Computed values

r2SCAN+rVV10 predicts that SnTlF3 (P4/nmm) has a ΔH_f of -2.25 eV/atom.
r²SCAN predicts that CaMg2Cd2 (P4/mbm) has a theoretical density of 4.26 g/cc, an energy above the lowest-energy combination of other phases of 91 meV/atom, a cohesive energy of 1.66 eV/atom and a D(E_F) of 0.44 per eV per atom.
r²SCAN predicts that In2Ti6H (P-3m1) has a ΔH_f of -0.24 eV/atom.
PBEsol, fully quasi-harmonic predicts that NaCl-type strontium sulphide has a direction-averaged CLTE (PBEsol, full QHA, T = 300 K) of 14.3 10⁻⁶/K. In experiments on it, the linear thermal expansion coefficient is 14 10⁻⁶/K (rock salt, 298 K).
r²SCAN predicts that ZrCuTe2 (P3m1) has a ΔH_f of -0.58 eV/atom.
r²SCAN gives NaRaCO3F (P-6) a volume per atom of 15.0 Å^3/atom.
HSE predicts that SnHgCa (P63mc) has a theoretical energy gap of 0.00 eV.
r²SCAN gives CaNaSb (P63/mmc) an ion-clamped dielectric constant of 8.78.
r²SCAN predicts that WAlO4 (C2/m) (gap: HSE06, wavelength: 589, thickness: 500) has a theoretical Kane energy parameter of the lowest vertical band-to-band transition of 0.00 eV.
r²SCAN predicts that YZr2N3 (I4/mmm) has a theoretical density of 6.77 g/cc, a cohesive energy of 6.90 eV/atom and a D(E_F) of 0.25 per eV per atom.
r²SCAN gives SiP2 (P-421m) a total magnetic moment per atom of 0.00 μB/atom.
r2SCAN+rVV10 gives CdBa2Te (Fm-3m) a volume per atom of 36.5 Å^3/atom.
r²SCAN gives Ni2Hf3Sc (Fmm2) a total magnetic moment per atom of 0.00 μB/atom.
HSE gives Ca6SiN2Se (R32) a ΔH_f of -1.02 eV/atom.
r²SCAN gives PtSrBa (R3m) a total magnetic moment per atom of 0.00 μB/atom.
linear response in PBEsol gives AgCuBa (P-6m2) a λ of 0.22.
r²SCAN gives RuWTa2 (P4/mmm) a total magnetic moment per atom of 0.00 μB/atom.
phonons alone in r2SCAN, at 300 K predicts that GaAl2 (R-3m) has a mean free path of conduction electrons at 300 K with the r2SCAN meta-GGA of 12.5 nm.
r²SCAN predicts that RbSbB2O6 (Pmn21) has a theoretical Kane energy parameter of the lowest vertical band-to-band transition of 0.56 eV.
r2SCAN+rVV10 gives potassium chloride (KCl) an elastic shear modulus of 11 GPa and an elastic modulus (E) of 28 GPa. In experiments on it, the shear modulus is 9.47 GPa (rock salt, single crystal, 297 K, Hill average of single-crystal elastic constants, resonance) and the Young's modulus is 24 GPa (single crystal, 298 K, forged).
r2SCAN+rVV10 predicts that KMnSb (Cmcm) has an electron effective mass of 1.45 m_e.
r²SCAN predicts that calcium titanium oxide (CaTiO3) (R3c) (remark: without LO-TO splitting) has a top zone-centre optical mode of 831 cm⁻¹.
r²SCAN predicts that PdBa2 (R-3m) has a volume per atom of 46.4 Å^3/atom.
r2SCAN, from the Fermi surface predicts that MoNb4Sb4 (I4/m) has an average plasma frequency of 2.38 eV.
r²SCAN gives RbTe (P-62m) a total magnetic moment per atom of 0.00 μB/atom.
r²SCAN gives OsSi4P4 (P1) a theoretical energy gap of 1.61 eV.
phonons alone in r2SCAN, at 300 K predicts that niobium arsenide (NbAs) (P-6m2) has a mean free path of conduction electrons at 300 K with the r2SCAN meta-GGA of 21.6 nm.
GGA-PBEsol gives rock-salt yttrium arsenide a PBEsol temperature derivative of pressure at constant volume and 300 K of 2.38 MPa/K.
r²SCAN predicts that Y2AsS (R-3m) has a ΔH_f of -2.07 eV/atom.
HSE gives Sc3AlB (Pm-3m) a theoretical energy gap of 0.00 eV.
r²SCAN predicts that Cu2YKO4 (P4/mmm) has a total magnetic moment per atom of 0.00 μB/atom.
r2SCAN+rVV10 gives RaBaBi (I4/mmm) a theoretical density of 6.80 g/cc, an energy above the lowest-energy combination of other phases of 28 meV/atom, a cohesive energy of 3.10 eV/atom and a D(E_F) of 0.41 per eV per atom.